Cu5Ga [R32] by r²SCAN => permittivity at 633 nm (ε1) -19, permittivity at 633 nm (ε2) 9.2
HfFe2Al5 intermetallic [I4/mmm, No. 139] by r²SCAN => Curie Weiss temperature 1270 K
Fe14IrGa intermetallic [Cmmm, No. 65] by r²SCAN => energy of formation -0.07 eV per atom
CsRbAs2P [Fmmm] by r2SCAN+rVV10 => mean Bader basin volume (Cs) 41.7 Å³, mean Bader basin volume (Rb) 28.7 Å³, mean Bader basin volume (As) 35.7 Å³, mean Bader basin volume (P) 34.0 Å³